compound, symmetry, system, functional, remark, computed band gap Eg [eV]
Si₂GeSn, "Cm, No. 8", under biaxial strain of -0.5% in the (001) plane, PBEsol, -, 0.0
α-CsSnI₃, -, +1.6% [001] uniaxial strain, PBEsol, doubtful: the gap is so narrow that the bands may be crossed or inverted, 0.1